Simulation summary

AlMoHf6 (space group No. 139) was studied in HSEsol, where its theoretical energy band gap equals 0.00 eV. Within HISS, the (010) surface of Li3NbO4 (space group Pmn21) (11.2 Å film) is found to have a theoretical energy band gap of 7.31 eV.